Simulation summary

antimony selenobromide (SbSeBr) in P3m1, trigonal by hybrid DFT (HSE06) => computed smallest direct band-gap energy E_g,dir 1.36 eV
TiRhH (titanium rhodium hydride) in P4/mmm, tetragonal by DFT (r2SCAN) => maximum on-site magnetic moment 0.41 μB, magnetisation μ_0M 0.00 T, abs(P(E_F)) 0.0 %, FM stabilisation energy against the most favourable competing order -11 meV per magnetic atom
NbW in Cmmm by DFT (r2SCAN) => min. plasma freq. over all directions 5.29 eV, plasma frequency maximized over polarization directions 7.70 eV, RMS Fermi velocity v_F,rms 6.69 10⁵ m/s, product of bulk resistivity and electron mean free path 7.9 10⁻¹⁶ Ω m², ρλ along the best axis 5.9 10⁻¹⁶ Ω m², ρλ along the worst axis 13.7 10⁻¹⁶ Ω m²
scandium monotelluride (ScTe) in P4/nmm, tetragonal by PBEsol with the coupling to phonons => Sommerfeld coefficient 4.20 mJ/(mol K²)
LaBi2O3 in P-3m1 by r2SCAN+rVV10 => ρ 8.09 g/cm³, decomposition energy (negative if stable) 67 meV/atom, E_coh per atom 5.06 eV/atom
NaI3Br3 in P1 by DD-RSH-CAM with spin-orbit coupling => computed energy band gap 2.56 eV
sulvanite (Cu3VS4) by an independent-particle absorption spectrum (r2SCAN+rVV10, shifted to HSE06's gap) => high-frequency dielectric constant ε_∞ in the independent-particle approximation 7.29, IPA birefringence Δn(0) in the static limit 0.000, static refractive index in the independent-particle approximation 2.70, polarization anisotropy of the absorption onset 0.00 eV, computed blueshift of the optical absorption onset from the electronic band gap 0.52 eV
ellisite (Tl3AsS3) by DFT (r2SCAN) => effective hole mass m_h* along the direction of largest mass 1.37 m_e, splitting between the top two valence bands at the VBM 0.75 eV, minimum CB to CB+1 separation ΔE_min around the CBM 0.77 eV, smallest energy separation to the next band among states near the valence band maximum 0.00 eV, max(⟨m_e*⟩, ⟨m_h*⟩) 1.08 m_e
Na3Al3(BO3)4 in I-43d, cubic by DFT (r2SCAN) (remark: without LO-TO splitting) => highest optical phonon frequency at Γ 1412 cm-1
Mo2TcC (molybdenum technetium carbide) in R-3m, rhombohedral by DFT (r2SCAN) => computed energy band gap 0.00 eV
Na4SrSb2 in R-3m by r2SCAN+rVV10 with independent particles and r2SCAN+rVV10's gap, where absorption reaches 1 per μm (remark: by direct transitions alone, 0.14 eV above the indirect gap) => E(α = 1 μm⁻¹) 1.44 eV
Cs3CdCl5 (cesium cadmium chloride) in I4/mcm, tetragonal by r2SCAN+rVV10 => computed energy band gap 4.13 eV
TiVC2 in R-3m by PBEsol with the coupling to phonons => Sommerfeld coefficient 5.30 mJ/(mol K²)
TlCuHfSe3 in Cmcm by r2SCAN+rVV10 => ρ 8.15 g/cm³, decomposition energy (negative if stable) -16 meV/atom, E_coh per atom 4.54 eV/atom
LiGe (lithium germanide) in P4/mmm, tetragonal by DFT (r2SCAN) => flat-surface absorptance averaged over the solar spectrum 16 %, plasmonic quality factor −ε_1/ε_2 at 633 nm 2.09, spectral reflectance at 633 nm 87 %, visible light transmission (VLT) at 10 nm film thickness 26 %, ΔR between polarizations at 633 nm 0 points, second-largest principal plasma energy ħω_p as a fraction of the largest 1
Hf2BiS (hafnium bismuth sulfide) in P-6m2, hexagonal by DFT (r2SCAN) => formation enthalpy -0.75 eV/atom
LaO(IO3) in Pca21 by r2SCAN+D4 => mean atomic volume 15.5 A^3/atom
silicon sesquioxide (Si2O3) in R-3c, rhombohedral by hybrid DFT (HSE06) => computed smallest direct band-gap energy E_g,dir 5.69 eV, ρ 2.22 g/cm³, decomposition energy (negative if stable) 125 meV/atom
NaHg intermetallic in Fd-3m, cubic by DFT (PBE) => net magnetic moment μ 0.00 Bohr magnetons per atom
BaSrNi2O6 (barium strontium nickel oxide) in P-6m2, hexagonal by r2SCAN+U+rVV10 => mean atomic volume 12.4 A^3/atom
Hg3RhSe2F5 in Cm, monoclinic by DFT (r2SCAN) => computed energy band gap 1.24 eV
Ba2Mg3Zn intermetallic in R-3m, rhombohedral by r2SCAN+rVV10 => net magnetic moment μ 0.00 Bohr magnetons per atom
Zr6N (zirconium nitride) in R-3, rhombohedral by DFT (PBEsol) => direction-averaged CLTE (PBEsol, full QHA, T = 300 K) 6.5 ×10⁻⁶ K⁻¹, fraction of the positive thermal expansion canceled by negative-Grüneisen modes at room temperature (PBEsol) 0.0 %
Li3IrPd2 in P-6m2 by DFT (r2SCAN) => formation enthalpy -0.35 eV/atom